[PBEsol] NiGa2Se4 (nickel gallium selenide) [#111]: density of states within about 0.2 eV of the Fermi level = 0.624 states/eV per atom, spin polarisation near the Fermi level = -22.17 %, shear modulus (Hill average) = 20.35 GPa, Young's modulus (Hill average) = 52.92 GPa, elastic constant C11 = 61.49 GPa, elastic constant C12 = 37.39 GPa
[r²SCAN] ZrSiNbN3 [P3m1]: density of states within about 0.2 eV of the Fermi level = 0.270 states/eV per atom
[PBEsol] YZr2N3 (yttrium zirconium nitride) [#164]: density of states within about 0.2 eV of the Fermi level = 0.266 states/eV per atom, shear modulus (Hill average) = 157.1 GPa, Young's modulus (Hill average) = 385.5 GPa, elastic constant C11 = 432.9 GPa, elastic constant C12 = 124.5 GPa, elastic constant C13 = 145.2 GPa
[SCAN] intermetallic Cr2Ga [#139]: density of states within about 0.2 eV of the Fermi level = 0.753 states/eV per atom, mean Fermi velocity = 3.147 10⁵ m/s
[r²SCAN] PbGe3 (lead germanide) [#122]: density of states within about 0.2 eV of the Fermi level = 0.050 states/eV per atom
[r²SCAN] PbSi3C3Sn [#6], (001) biaxial strain, ε_∥ = +2%, ε_⊥ = 0: density of states within about 0.2 eV of the Fermi level = 0.289 states/eV per atom, energy relative to the unstrained cell = 9.956 meV/atom, mean in-plane stress, positive in tension = 4.722 GPa
[WC] Pb2Hg2S3Se [#166]: density of states within about 0.2 eV of the Fermi level = 0.103 states/eV per atom
[r²SCAN] A15 Cr3Pt, pressurized to 3 GPa: density of states within about 0.2 eV of the Fermi level = 1.422 states/eV per atom